PBEsol run on tetragonal TiWAl6 [P4/mmm] finished: density of electronic states g(E) within roughly 0.2 eV on either side of the Fermi level = 0.346 states/eV per atom, G_H = 97.21 GPa, isotropic Young's modulus in the Voigt–Reuss–Hill (VRH) scheme = 234.2 GPa, elastic modulus C11 = 222.3 GPa, elastic modulus C12 = 121.9 GPa, elastic modulus C13 = 55.99 GPa
SCAN run on cubic Li2AuSn [F-43m], P = 4.5 GPa finished: density of electronic states g(E) within roughly 0.2 eV on either side of the Fermi level = 0.224 states/eV per atom, average electron speed at the Fermi level = 11.40 10⁵ m/s
LDA run on NiTe [P63/mmc], on the lattice of PdTe finished: density of electronic states g(E) within roughly 0.2 eV on either side of the Fermi level = 0.740 states/eV per atom, average electron speed at the Fermi level = 4.338 10⁵ m/s, largest on-site spin moment = 0.000 μB
PW91 run on tetragonal SrAl4 [I4/mmm], ε_biax = +3% in the (110) plane finished: density of electronic states g(E) within roughly 0.2 eV on either side of the Fermi level = 0.292 states/eV per atom, E(ε) − E(0) = 14.06 meV atom⁻¹, mean in-plane stress σ_∥ (positive = tensile) = 3.121 GPa
r²SCAN run on monoclinic Hf3Ti2N5 [C2/m] finished: density of electronic states g(E) within roughly 0.2 eV on either side of the Fermi level = 0.385 states/eV per atom
PBEsol run on WVS2Te2, two-dimensional (2D) nanosheet finished: density of electronic states g(E) within roughly 0.2 eV on either side of the Fermi level = 0.613 states/eV per atom, spin polarization near E_F = -16.54 %, largest on-site spin moment = 0.173 μB
optB88-vdW run on trigonal TiMoS2Se2 [P3m1] (remark: doubtful) finished: density of electronic states g(E) within roughly 0.2 eV on either side of the Fermi level = 0.198 states/eV per atom
vdW-DF-C09 run on Ru5Ir [R32] finished: density of electronic states g(E) within roughly 0.2 eV on either side of the Fermi level = 0.832 states/eV per atom
LDA run on orthorhombic TiTaO4 [Cmmm], ε_biax = +1% in the (100) plane finished: density of electronic states g(E) within roughly 0.2 eV on either side of the Fermi level = 0.616 states/eV per atom, spin polarization near E_F = 17.10 %, largest on-site spin moment = 0.227 μB
rev-vdW-DF2 run on hexagonal vanadium disilicide finished: density of electronic states g(E) within roughly 0.2 eV on either side of the Fermi level = 0.582 states/eV per atom
LDA run on rhombohedral InGaSeTe2 [R3m] finished: density of electronic states g(E) within roughly 0.2 eV on either side of the Fermi level = 0.449 states/eV per atom
LDA run on orthorhombic Hf3ZrN2 [Amm2], -1.2% [001] uniaxial strain finished: density of electronic states g(E) within roughly 0.2 eV on either side of the Fermi level = 0.445 states/eV per atom
r²SCAN+D3(BJ) run on WSnS3Te [P3m1] finished: density of electronic states g(E) within roughly 0.2 eV on either side of the Fermi level = 0.535 states/eV per atom
r²SCAN+D3(BJ) run on hexagonal NbPtS2Se2 [P-6m2] finished: density of electronic states g(E) within roughly 0.2 eV on either side of the Fermi level = 0.688 states/eV per atom
PBE+rVV10L run on TaNbN2 [P-6m2], +3.6% shear strain between [1-100] and [0001] finished: density of electronic states g(E) within roughly 0.2 eV on either side of the Fermi level = 0.197 states/eV per atom, average electron speed at the Fermi level = 4.318 10⁵ m/s, E(ε) − E(0) = 8.820 meV atom⁻¹, shear stress = 7.347 GPa
PBEsol run on orthorhombic ZrTa2TiSi4 [Pmm2] (remark: doubtful) finished: density of electronic states g(E) within roughly 0.2 eV on either side of the Fermi level = 0.480 states/eV per atom
PBE+D3(BJ) run on hexagonal Hg2AsF [P-6m2], ε_biax = +1.5% in the (0001) plane finished: density of electronic states g(E) within roughly 0.2 eV on either side of the Fermi level = 0.279 states/eV per atom, average electron speed at the Fermi level = 5.756 10⁵ m/s
LDA run on cubic Ni3Ga [Fm-3m] finished: density of electronic states g(E) within roughly 0.2 eV on either side of the Fermi level = 0.728 states/eV per atom, average electron speed at the Fermi level = 3.252 10⁵ m/s
PBEsol+D3(BJ) run on tetragonal CuAu [P4/mmm], in the unit cell of CuIn finished: density of electronic states g(E) within roughly 0.2 eV on either side of the Fermi level = 0.328 states/eV per atom
rev-vdW-DF2 run on hexagonal WReTe4 [P-6m2] finished: density of electronic states g(E) within roughly 0.2 eV on either side of the Fermi level = 0.590 states/eV per atom, spin polarization near E_F = 11.91 %, largest on-site spin moment = 0.308 μB
PBE run on Pd2Si [Fm-3m] finished: density of electronic states g(E) within roughly 0.2 eV on either side of the Fermi level = 0.604 states/eV per atom, average electron speed at the Fermi level = 5.558 10⁵ m/s
PBE run on orthorhombic HfZr2TiN4 [Pmm2] finished: density of electronic states g(E) within roughly 0.2 eV on either side of the Fermi level = 0.286 states/eV per atom
PBEsol run on monoclinic Mo3Fe3GaGe [Pm], in the unit cell of Mo3Fe3SnGe finished: density of electronic states g(E) within roughly 0.2 eV on either side of the Fermi level = 0.684 states/eV per atom, spin polarization near E_F = -3.13 %, largest on-site spin moment = 2.348 μB
r²SCAN run on cubic Ga3BIn [Pm-3m] finished: density of electronic states g(E) within roughly 0.2 eV on either side of the Fermi level = 0.442 states/eV per atom